TlAgO2 [R-3m]; r²SCAN; shear elastic modulus 18 GPa; E-modulus 50 GPa
Ba16TiOsW6O40 [Cm]; r²SCAN; total magnetic moment per atom 0.00 μ_B/atom
lead(II) oxide (PbO) [Cmcm]; r²SCAN; enthalpy of formation -1.23 eV atom⁻¹ [experiment: PbO (litharge, P4/nmm): formation enthalpy -217.3 kJ/mol, or -1.126 eV/atom (298 K)]
KCrP [P4/nmm], no spin; r2SCAN+rVV10; enthalpy of formation -0.31 eV atom⁻¹
Mn3Fe9Si4 [Amm2], (142) surface; RPBE; DFT-RPBE adsorption energy E_ads of N -0.92 eV
Y2Ir2O7 [Fd-3m]; r²SCAN; volume per atom 11.9 Å3/atom
BiOS [I4/mmm], (101)-oriented surface; r2SCAN+rVV10; VBM depth below vacuum 4.53 eV
Cs4CaIn2As4 [Pccm]; r²SCAN; calculated density 4.24 g/cm^3; decomposition energy (negative if stable) 11 meV atom⁻¹; crystal binding energy relative to isolated atoms 2.64 eV atom⁻¹
Rb3TeF [Pm-3m]; G0W0@r2SCAN; calculated QP gap at the G0W0 level 4.37 eV
Co3CuGa4 [R3], (10-11)-oriented surface; r²SCAN; ΔE_ads of undissociated H2 at the r²SCAN level -0.55 eV
GaAl3Sb3As [Pmn21], (230) surface; r2SCAN+rVV10; specific surface energy 0.71 J/m2
Sr3As2S6 [C2/c]; HSE06; calculated Eg^dir 1.89 eV
Th2CAs [I-42d], (101)-oriented surface; r2SCAN+rVV10; specific surface energy 1.39 J/m2
NbSeS2 [P-1]; r2SCAN+rVV10; shear elastic modulus 27 GPa; E-modulus 67 GPa
Ga2O3 [Pnma]; r2SCAN+rVV10; shear elastic modulus 81 GPa; E-modulus 213 GPa [experiment: Ga2O3 (β, C2/m): shear modulus 88 GPa (single crystal), Young's modulus 228 GPa (298 K, Voigt average of measured single-crystal stiffnesses)]
Ta5HgBi2 [P4/mmm], (001) surface; r²SCAN (remark: on the Bi side of (001), next to Ta); r²SCAN co-adsorption energy of adjacent H2 fragments 0.03 eV